Simulation summary

trigonal ordered CaNi₂Sn₀.₅Si₀.₅ (P-3m1) by r²SCAN => number of 3p electrons per silicon atom in filled states 3.5, Si 3p-band center vs. EF (occupied states) -3.32 eV